Calculated properties

Fm-3m ScS(100) on P-3m1 CaZn2As2(0001) | r2SCAN+rVV10 with HSE06 band edges (remark: this method failed a lab check: a barrier's change between two metals on one substrate) | electron barrier 0.252 eV | hole barrier 0.961 eV
CoAl contact to InGaP₂(110) | r2SCAN with HSE06 band edges (remark: this method failed a lab check: a barrier's change between two contacts on one III–V crystal; this method failed a lab check: a barrier's change between two nitrides or other such compounds on Si or Ge) | electron barrier 0.663 eV | hole barrier 1.07 eV
KZnF₃(100) contacted by PdCoO₂(0001), lattice match 3 | r2SCAN+rVV10 with HSE06 band edges (remark: this method failed a lab check: a barrier's change between two metals on one substrate) | electron barrier 1.97 eV | hole barrier 4.41 eV
BaHfN₂(001) contacted by ThSe(100) | r2SCAN+rVV10 with HSE06 band edges (remark: this method failed a lab check: a barrier's change between two metals on one substrate) | electron barrier -0.107 eV | hole barrier 2.25 eV
Zn₃Mo₂O₉(001) contacted by hexagonal NbN(101̄0) | r2SCAN+rVV10 with HSE06 band edges (remark: this method failed a lab check: a barrier's change between two metals on one substrate) | electron barrier 2.17 eV | hole barrier 2.23 eV
ZnV₂O₆(101̄) contacted by Ti₂AlC(0001) | r2SCAN+rVV10 with HSE06 band edges (remark: this method failed a lab check: a barrier's change between two metals on one substrate) | electron barrier 0.402 eV | hole barrier 3.18 eV
CoAl(110) deposited on Sr-terminated SrHfO₃(010) (orthorhombic perovskite structure) | r2SCAN+rVV10 with HSE06 band edges | electron barrier 2.71 eV
Ba₂PCl(0001) contacted by TiH₂(101) | r2SCAN+rVV10 with HSE06 band edges (remark: this method failed a lab check: a barrier's change between two metals on one substrate) | electron barrier 1.26 eV | hole barrier 0.555 eV
ZnCN₂(110) contacted by Ir₂Si(001) | r2SCAN+rVV10 with HSE06 band edges (remark: this method failed a lab check: a barrier's change between two metals on one substrate) | electron barrier 2.80 eV | hole barrier 2.12 eV
Ca₃V₂O₈(201) contacted by Pt(111) | r2SCAN+rVV10 with HSE06 band edges (remark: this method failed a lab check: a barrier's change between two metals on one substrate) | electron barrier 1.72 eV | hole barrier 3.28 eV
AlAs(100) contacted by NdTe(100) | r2SCAN+rVV10 with HSE06 band edges (remark: this method failed a lab check: a barrier's change between two metals on one substrate; 4f levels left out) | electron barrier 0.532 eV | hole barrier 1.45 eV
CdSnP₂(100) contacted by V₃B₂(100) | r2SCAN+rVV10 with HSE06 band edges (remark: this method failed a lab check: a barrier's change between two metals on one substrate) | electron barrier 0.267 eV | hole barrier 0.932 eV
RbHgF₃(110) contacted by AuZn(110) | r2SCAN+rVV10 with HSE06 band edges (remark: this method failed a lab check: a barrier's change between two metals on one substrate) | electron barrier 0.313 eV | hole barrier 1.91 eV
Er₃Si₅ contact to Ge(001) | r2SCAN with HSE06 band edges (remark: 4f levels left out) | electron barrier 0.416 eV | hole barrier 0.237 eV
monolayer arsenene supported on Pt(100) | r2SCAN+rVV10 with HSE06 band edges (remark: the sheet didn't stay whole; this method failed a lab check: a barrier's change between two contacts, against spectra) | electron barrier 0.904 eV | hole barrier 1.20 eV
NiSi₂ contact to BeTe(110) | r2SCAN with HSE06 band edges (remark: this method failed a lab check: a barrier's change between two contacts on one III–V crystal; this method failed a lab check: a barrier's change between two nitrides or other such compounds on Si or Ge) | electron barrier 1.74 eV | hole barrier 0.665 eV
monolayer GaTe supported on Mo(110) | r2SCAN+rVV10 with HSE06 band edges (remark: this method failed a lab check: a barrier's change between two contacts, against spectra) | electron barrier 0.660 eV | hole barrier 1.46 eV
P42/mnm IrO2(100) on Ia-3 Gd2O3(110) | r2SCAN+rVV10 with HSE06 band edges (remark: this method failed a lab check: a barrier's change between two metals on one substrate; 4f levels left out) | electron barrier 3.24 eV | hole barrier 2.15 eV
BaTiSi₃O₉(112̄0) contacted by TiAl₃(101) | r2SCAN+rVV10 with HSE06 band edges (remark: this method failed a lab check: a barrier's change between two metals on one substrate) | electron barrier 0.454 eV | hole barrier 4.61 eV
CaCN₂(011̄2) contacted by TmMg(110) | r2SCAN+rVV10 with HSE06 band edges (remark: this method failed a lab check: a barrier's change between two metals on one substrate; 4f levels left out) | electron barrier 1.28 eV | hole barrier 3.58 eV
monolayer MoS₂ supported on Ti(112̄0) | r2SCAN+rVV10 with HSE06 band edges (remark: the sheet didn't stay whole; this method failed a lab check: a barrier's change between two contacts, against spectra) | electron barrier 1.15 eV | hole barrier 0.926 eV
Fm-3m ScAs(100) on R-3c CaCO3(10-14) | r2SCAN+rVV10 with HSE06 band edges (remark: this method failed a lab check: a barrier's change between two metals on one substrate) | electron barrier 2.91 eV | hole barrier 4.22 eV
SrMg₂Sb₂(101̄1) contacted by Au(100), lattice match 4 | r2SCAN+rVV10 with HSE06 band edges (remark: this method failed a lab check: a barrier's change between two metals on one substrate) | electron barrier 0.760 eV | hole barrier 0.535 eV
YNiSb(100) contacted by MoSi₂(001) | r2SCAN+rVV10 with HSE06 band edges (remark: this method failed a lab check: a barrier's change between two metals on one substrate) | electron barrier 0.174 eV | hole barrier 0.227 eV
ZrGeTe₄(010) contacted by ZrGe(110) | r2SCAN+rVV10 with HSE06 band edges (remark: this method failed a lab check: a barrier's change between two metals on one substrate) | electron barrier 0.398 eV | hole barrier 0.240 eV
monolayer MoS2 on 1T-TaSe2 | r2SCAN+rVV10 with HSE06 band edges (remark: this method failed a lab check: a barrier's change between two contacts, against spectra) | electron barrier 0.825 eV | hole barrier 1.25 eV
Im-3m Ta(111) on R-3m BaSiF6(11-20) | r2SCAN+rVV10 with HSE06 band edges (remark: this method failed a lab check: a barrier's change between two metals on one substrate) | electron barrier 2.99 eV | hole barrier 7.33 eV
a-Ta₀.₇Sc₀.₃O₂.₂/4H-SiC heterojunction | r2SCAN with hybrid band edges (remark: a learned potential made the glass; this method failed a lab check: barrier for electrons) | electron barrier 0.489 eV
Si₂N₂O(010) contacted by PtCoO₂(0001), lattice match 3 | r2SCAN+rVV10 with HSE06 band edges (remark: this method failed a lab check: a barrier's change between two metals on one substrate) | electron barrier 4.58 eV | hole barrier 2.07 eV
monolayer α-In₂Se₃ (octahedral In down) supported on VTe₂ | r2SCAN+rVV10 with HSE06 band edges (remark: this method failed a lab check: a barrier's change between two contacts, against spectra) | electron barrier -0.135 eV | hole barrier 1.67 eV
TeO₂(101) contacted by Ni₃Se₂(101̄1) | r2SCAN+rVV10 with HSE06 band edges (remark: this method failed a lab check: a barrier's change between two metals on one substrate) | electron barrier 1.43 eV | hole barrier 2.70 eV
Rh(001) deposited on CaTiO₃(001) (orthorhombic perovskite structure) | r2SCAN+rVV10 with HSE06 band edges | electron barrier 0.589 eV